First-principles data

DFT (r2SCAN) predicts that cubic Na$_{3}$SBr (Pm-3m) (gap: HSE06, wavelength: 589, thickness: 500) has a computed Kane energy at the minimum direct band gap of 5.11 eV.
r2SCAN+rVV10 gives Cs3VSe4 (Pnma) a computed Kane energy at the minimum direct band gap of 0.00 eV.
DFT (r2SCAN) gives ScAc3O6 (R3) a computed Kane energy at the minimum direct band gap of 2.35 eV.
r2SCAN+rVV10 gives rhombohedral Cu$_{3}$K$_{2}$CsAs$_{2}$ (R-3m) a computed Kane energy at the minimum direct band gap of 2.04 eV.
r2SCAN+rVV10 predicts that monoclinic SiBr$_{2}$Cl$_{4}$ (C2) has a computed Kane energy at the minimum direct band gap of 2.58 eV.
r2SCAN+rVV10 predicts that KMgAs (P4/nmm) has a computed Kane energy at the minimum direct band gap of 6.11 eV and a computed blueshift of the optical absorption onset from the electronic band gap of 0.10 eV.
DFT (r2SCAN) predicts that monoclinic NbSbO$_{4}$ (Cc) has a computed Kane energy at the minimum direct band gap of 0.04 eV.
DFT (r2SCAN) predicts that orthorhombic ScAgS$_{2}$ (Pnma) has a computed Kane energy at the minimum direct band gap of 0.10 eV.
r2SCAN+rVV10 predicts that rhombohedral AuSiP (R3m) has a computed Kane energy at the minimum direct band gap of 4.23 eV.
r2SCAN+rVV10 predicts that monoclinic Sn$_{3}$Hg$_{3}$Rb$_{4}$F$_{18}$ (C2/m) has a computed Kane energy at the minimum direct band gap of 3.34 eV.
r2SCAN+rVV10 gives orthorhombic K$_{2}$SiAs$_{2}$ (Ibam) a computed Kane energy at the minimum direct band gap of 0.37 eV.
r2SCAN+D4 predicts that monoclinic SbTeI (C2/m) has a computed Kane energy at the minimum direct band gap of 0.00 eV and a computed blueshift of the optical absorption onset from the electronic band gap of 0.46 eV.
r2SCAN+rVV10 gives tetragonal SeBr$_{2}$Cl$_{2}$ (I-42m) a computed Kane energy at the minimum direct band gap of 0.01 eV.
DFT (r2SCAN) gives tetragonal In$_{3}$Cs (I-4m2) a computed Kane energy at the minimum direct band gap of 2.07 eV and a computed blueshift of the optical absorption onset from the electronic band gap of 0.18 eV.